Calculated properties

HSE06 on r²SCAN geometries run on InGaZnO₄ in the amorphous state, In atom (bonded to 6 O; 3.74 Å from the defect) at interstitial H (charge -1; as H on metal; nearest metals Ga at 1.7 Å, Zn at 1.8 Å, Ga at 2.9 Å, Zn at 2.9 Å and Ga at 3.2 Å) (remark: such values missed their lab check, which had only other elements; a learned potential made the glass; usually not the lowest form at this charge) finished: ¹¹⁵In NMR quadrupolar coupling parameter C_Q = 214 MHz